With hybrid DFT (HSE06), we obtain for an O vacancy decorated with 2 H near the interface of amorphous SiO2 on amorphous InGaZnO4 (model no. 2) (in the amorphous SiO2, 5.7 Å away from interface 2) (remark: one site in one model; shallow levels aren't counted; the passivant doesn't stay bonded at the defect; includes a wider rearrangement of the stack) an equilibrium charge state for EF = E_VBM of a-InGaZnO4 of 4 e and a charge state of lowest formation energy at the conduction band minimum of amorphous InGaZnO4 of 0.00 e.